Computed values

With DFT-r2SCAN, we obtain for Rb3AmO4 (P2/c) an O 2p PDOS per atom integrated over occupied states of 4.9 and an occupied O 2p band centre relative to the VBM of -2.15 eV.

With DFT-r2SCAN, we obtain for NbRh6In5 intermetallic (Cmmm) a reflection dip wavelength λ_dip of 740 nm and a reflectivity at the bottom of the spectral dip of 51 %.

Calculations on ThV4O12 (I41/acd) with DFT-r2SCAN yield a magnitude of e²qQ/h at the V site of 3.56 MHz and a highest V NQR frequency of 0.733 MHz.

Calculations on Na2PaSnTe4 (sodium protactinium tin telluride) (P2/m) with r²SCAN+rVV10 yield a protactinium site moment of 0.96 Bohr magnetons.

With DFT-HSE06, we obtain for Cs3Nb2S11 (P21/c) a computed direct band gap of 2.41 eV and a computed band gap with SOC of 2.39 eV.

Calculations on C9H16N2O4S (P21) with r²SCAN+rVV10 yield a conduction-band density-of-states effective mass of 7.0 m₀, a CB effective density of states at 300 K of 4.6e+20 per cm³, an energy offset of the second conduction band from the first of 0.00 eV, a hole effective mass of 9.0 m₀, a m_h* (DOS) of 12 m₀ and an effective density of states in the valence band at 300 K of 1e+21 per cm³.

Calculations on Ba2CaOsN4 (barium calcium osmium nitride) (Pmmn) with DFT-r2SCAN yield an electron mass parallel to the b-axis of 1.7 m₀, an electron effective mass along the a axis of 4.0 m₀ and an electron m* (∥ c) of 4.9 m₀.

With DFT-r2SCAN, we obtain for Pd8TeSe2 (C2/m) a N(E_F) including spin-orbit coupling of 0.48 per eV per atom.

Calculations on Nb8W2Mo intermetallic (C2/m) with DFT-r2SCAN yield a hyperbolic bandwidth of 0.00 eV and a mean imaginary part of the interband dielectric function from 800 to 2500 nm of 42.

With DFT-r2SCAN, we obtain for ZrZn2Ge (zirconium zinc germanide) (P4/mmm) a bulk modulus B_0 of 112 GPa.

Calculations on C6H16Cl2N2O3 (P21) with r²SCAN + SOC yield a magnitude of the valence-band spin splitting of 4 meV and a conduction-band spin splitting of 0.00 meV.

Calculations on Ag2V2O7 (silver vanadium oxide) (C2/m) with DFT-r2SCAN yield a hole effective mass at 10 degrees from the direction perpendicular to the bc plane of 1.3 m₀, an effective mass of holes at 10° to the c-axis of 3.7 m₀ and a b-axis hole mass m_h,b of 4.8 m₀.

Calculations on CuAu2Zn8 intermetallic (C2/m) with DFT-r2SCAN yield a volume of 15.1 A^3/atom.

With DFT-r2SCAN, we obtain for CuAlTiS4 (Imma) an electronic density of states at the Fermi level N(E_F) of 0.036 per eV per atom.

Calculations on Y4AuAl3 (P4/mmm) with DFT-r2SCAN yield a computed band gap of 0.00 eV.

Calculations on AgHgVO4 (C2) with r²SCAN + SOC yield a magnitude of the valence-band spin splitting of 24 meV and a conduction-band spin splitting of 0.00 meV.